When Na4H8InBO8Cl2 (P-4m2) is calculated with r2SCAN, the enthalpy of mixing ΔH_mix from the P4/nmm end members Na₂H₄BO₄Cl and Na₂H₄InO₄Cl is 0.559 meV atom⁻¹.